First-principles data

Q: What does WC give for anatase hafnium oxide (space group I41/amd, #141) (remark: doubtful: it includes the strain energy of another functional's geometry)?
A: The energy relative to the fluorite structure is -26.93 meV/atom.

Task: estimate the r2SCAN meta-GGA result for rutile-type zirconia (space group P42/mnm, #136).
Answer: energy relative to the fluorite structure 5.68 meV/atom

Q: What does WC give for NiSi2 (space group I4/mmm) (remark: doubtful: it includes the strain energy of another functional's geometry)?
A: The energy relative to the fluorite structure is 387.0 meV/atom.

Q: What does SevenNet-l3i5 (machine-learned potential) give for thorium dioxide (ThO2) (space group P42/mnm, #136)?
A: The energy relative to the fluorite structure is 181.8 meV/atom.